Calculated properties

At the r2SCAN+rVV10 level, a top Al atom (originally bonded to 2 O and 2 F) carrying 1 NH3 on amorphous Al2O3 with 7.2 F per nm² (1.11 nm² cell) (remark: a state may be metastable; one patch of a glass that a learned potential made; the surface is metastable, as it has a lower form) shows a Bader charge of the Al atom of 2.58 e, a total Bader charge of the ligands of 0.05 e, an outward displacement of the Al atom of 0.43 Å, a length of the Al atom's shortest bond to the surface of 1.76 Å and a number of the Al atom's remaining bonds to the surface of 2.